First-principles data

- Y2AuGa3 (space group Cm): DFT (r2SCAN) total spin magnetic moment with spin-orbit coupling 0.38 μB per formula unit
- Hf4Ni15Al (space group P4/mmm): DFT (r2SCAN) total spin magnetic moment with spin-orbit coupling 0.29 μB per formula unit
- Pb2Pu2O7 (space group Cm): r2SCAN+U total spin magnetic moment with spin-orbit coupling 5.69 μB per formula unit
- Ba4TiIr3O12 (space group R-3m): DFT (r2SCAN) total spin magnetic moment with spin-orbit coupling 0.69 μB per formula unit
- Ce3TcI3 (space group P21/m): r2SCAN+rVV10 total spin magnetic moment with spin-orbit coupling 3.31 μB per formula unit
- Ba5BiP2 (space group I4/mcm): r2SCAN+rVV10 total spin magnetic moment with spin-orbit coupling 0.97 μB per formula unit
- CsTi5Te8 (space group C2/m): r2SCAN+rVV10 total spin magnetic moment with spin-orbit coupling 3.09 μB per formula unit
- Y5Zn2Te2 (space group Cmcm): r2SCAN+rVV10 total spin magnetic moment with spin-orbit coupling 0.79 μB per formula unit
- Eu3SbO7 (space group Cmcm): DFT (r2SCAN) total spin magnetic moment with spin-orbit coupling 17.93 μB per formula unit
- RuIr3Cu2B3 (space group Amm2): DFT (r2SCAN) total spin magnetic moment with spin-orbit coupling 0.00 μB per formula unit
- Ta2TeSe3 (space group P-6m2): r2SCAN+rVV10 total spin magnetic moment with spin-orbit coupling 1.02 μB per formula unit
- Pu5Pb4 (space group P63/mcm): DFT (r2SCAN) total spin magnetic moment with spin-orbit coupling 27.97 μB per formula unit